| Crystal | Symmetry | System | Theory | Magnetic moment of Ru (in the lowest state) [μB] |
|---|---|---|---|---|
| Ag | Fm3̄m | vacancy-mediated migration of Ru, occupying the Ag lattice site, associated with a missing Ag atom | RPBE on r2SCAN geometries | 1.31 |